Simulation summary

Task: estimate the HSE06@PBE result for ordered Mg₀.₅Hg₀.₅I₂ (space group P2₁/m, No. 11).
Answer: computed minimum direct band gap 2.530 eV

Task: estimate the GGA-PBEsol result for ordered Ta₀.₅Nb₀.₅PO₅ (space group P4mm, No. 99) (remark: doubtful).
Answer: computed electronic band gap 3.22 eV

Q: What does PET-OMAD-S (machine-learned potential) give for a Cl substitutional on C (next to 6 Zr) in ordered Zr₀.₇₅Ti₀.₂₅C (space group Pm3̄m, No. 221) (1 in 16)?
A: The energy of substitution is -0.28 eV.

Q: What does r2SCAN+D3(BJ) give for a 2D sheet of ZnSn₃O₄ (space group I4mm, No. 107) (3 layers) (remark: doubtful)?
A: The ionization potential is 5.39 eV.